According to r2SCAN+rVV10, C7H3F2As [P21/m, no. 11] (at 4 GPa) has an electron effective mass m* of 1.84 mₑ.